First-principles data

Q: What does HSE06, as a correction to r2SCAN+rVV10 give for CuHgInTe₃ (010) (C222₁, no. 20)?
A: The ionization energy of the lowest-energy surface (HSE06) is 4.92 eV and the HSE06 electron affinity is 4.10 eV.

Q: What does HSE06, as a correction to r2SCAN give for the (001) surface of BaSrMgWO6 (P4/nmm) (remark: from the mean of two faces 2.0 eV apart; about 1.6 eV less on a face of like energy)?
A: The ionization energy of the lowest-energy surface (HSE06) is 5.87 eV and the HSE06 electron affinity is 1.47 eV.

Q: What does HSE06, as a correction to r2SCAN+rVV10 give for Sb₈Se₉S₃ (001) (P1̄, no. 2)?
A: The ionization energy of the lowest-energy surface (HSE06) is 5.35 eV and the HSE06 electron affinity is 3.90 eV.

Task: estimate the HSE06, as a correction to r2SCAN+rVV10 result for CuGa₂AsSe₂ (512̄) (Cm, no. 8).
Answer: ionization energy of the lowest-energy surface (HSE06) 5.33 eV and HSE06 electron affinity 4.05 eV

Task: estimate the HSE06, as a correction to r2SCAN+rVV10 result for BaSrZnP₂ (130) (Cmc2₁, no. 36).
Answer: ionization energy of the lowest-energy surface (HSE06) 2.90 eV and HSE06 electron affinity 1.61 eV

Q: What does HSE06, as a correction to r2SCAN give for MgAl₂GeN₄ (010) (Pmn2₁, no. 31) (remark: about 0.5 eV less on a face of like energy)?
A: The ionization energy of the lowest-energy surface (HSE06) is 6.29 eV and the HSE06 electron affinity is 1.42 eV.

Q: What does HSE06, as a correction to r2SCAN+rVV10 give for the (100) surface of Zn2TeSe (P-4m2)?
A: The ionization energy of the lowest-energy surface (HSE06) is 5.78 eV and the HSE06 electron affinity is 3.74 eV.

Task: estimate the HSE06, as a correction to r2SCAN+rVV10 result for Sr₂MgTeO₆ (110) (C2/m, no. 12) (remark: about 2.4 eV more on a face of like energy).
Answer: ionization energy of the lowest-energy surface (HSE06) 5.33 eV and HSE06 electron affinity 0.31 eV

Task: estimate the HSE06, as a correction to r2SCAN+rVV10 result for GeSiSe₃ (100) (P2₁/c, no. 14).
Answer: ionization energy of the lowest-energy surface (HSE06) 5.82 eV and HSE06 electron affinity 3.68 eV

Q: What does HSE06, as a correction to r2SCAN+rVV10 give for Ga₂SiS (110) (I4̄2d, no. 122)?
A: The ionization energy of the lowest-energy surface (HSE06) is 5.60 eV and the HSE06 electron affinity is 3.50 eV.

Task: estimate the HSE06, as a correction to r2SCAN+rVV10 result for the (001) surface of MgHg2Cd2Te5 (I-4m2).
Answer: ionization energy of the lowest-energy surface (HSE06) 5.25 eV and HSE06 electron affinity 4.09 eV

Task: estimate the HSE06, as a correction to r2SCAN+rVV10 result for wurtzite-kesterite copper zinc germanium sulfide (010).
Answer: ionization energy of the lowest-energy surface (HSE06) 5.87 eV and HSE06 electron affinity 3.82 eV

Q: What does HSE06, as a correction to r2SCAN give for Rb₂LiGaF₆ (111) (Fm3̄m, no. 225)?
A: The ionization energy of the lowest-energy surface (HSE06) is 8.54 eV and the HSE06 electron affinity is -0.31 eV.

Q: What does HSE06, as a correction to r2SCAN+rVV10 give for GeSeS (100) (P2₁/c, no. 14)?
A: The ionization energy of the lowest-energy surface (HSE06) is 6.53 eV and the HSE06 electron affinity is 3.91 eV.

Q: What does HSE06, as a correction to r2SCAN+rVV10 give for the (11-1) surface of Ag2Al2Te3Se (C2)?
A: The ionization energy of the lowest-energy surface (HSE06) is 5.76 eV and the HSE06 electron affinity is 3.57 eV.

Task: estimate the HSE06, as a correction to r2SCAN+rVV10 result for Na₂Pb₃S₄ (0001) (R3̄m, no. 166).
Answer: ionization energy of the lowest-energy surface (HSE06) 2.91 eV and HSE06 electron affinity 1.41 eV

Q: What does HSE06, as a correction to r2SCAN+rVV10 give for Cu₃TaTeSe₃ (101̄1) (R3m, no. 160)?
A: The ionization energy of the lowest-energy surface (HSE06) is 4.86 eV and the HSE06 electron affinity is 2.76 eV.

Q: What does HSE06, as a correction to r2SCAN+rVV10 give for KInO (311̄) (C2/m, no. 12) (remark: about 0.9 eV less on a face of like energy)?
A: The ionization energy of the lowest-energy surface (HSE06) is 2.86 eV and the HSE06 electron affinity is 1.93 eV.

Task: estimate the HSE06, as a correction to r2SCAN+rVV10 result for Cu₂HgSnTe₂S₂ (100) (C2, no. 5).
Answer: ionization energy of the lowest-energy surface (HSE06) 5.15 eV and HSE06 electron affinity 4.41 eV

Q: What does HSE06, as a correction to r2SCAN+rVV10 give for SrPbO₂ (001) (P2₁/m, no. 11)?
A: The ionization energy of the lowest-energy surface (HSE06) is 5.36 eV and the HSE06 electron affinity is 2.20 eV.

Task: estimate the HSE06, as a correction to r2SCAN+rVV10 result for magnesium tetraboride (210) (Pnma, no. 62) (remark: about 1.6 eV less on a face of like energy).
Answer: ionization energy of the lowest-energy surface (HSE06) 3.85 eV and HSE06 electron affinity 3.18 eV

Q: What does HSE06, as a correction to r2SCAN+rVV10 give for the (11-20) surface of Cd4TeS3 (R3m)?
A: The ionization energy of the lowest-energy surface (HSE06) is 5.24 eV and the HSE06 electron affinity is 4.53 eV.

Q: What does HSE06, as a correction to r2SCAN+rVV10 give for Tl₂TeO₂F₄ (001) (C2/m, no. 12) (remark: the crystal distorts in a learned potential)?
A: The ionization energy of the lowest-energy surface (HSE06) is 7.92 eV and the HSE06 electron affinity is 3.22 eV.

Task: estimate the HSE06, as a correction to r2SCAN+rVV10 result for CuAlTeS (010) (Cc, no. 9).
Answer: ionization energy of the lowest-energy surface (HSE06) 5.90 eV and HSE06 electron affinity 3.42 eV